Computed values

Bi1 Ca1 I2 (R-3m, no. 166)
functional: HSE
calculated direct gap Eg^dir: 1.17 eV